crystal & functional & remark & (+/0) charge transition level above the VBM [eV] & (+/0) charge transition level below the CBM [eV] & vacuum-referenced (+1/0) charge transition level [eV] \\
\hline
Mo substitutional at the Zr site of freestanding single-layer 1T-ZrSe$_{2}$ & rev-vdW-DF2 & depends on the cell's size; such values missed their lab check & -0.07 & 0.52 & -5.83 \\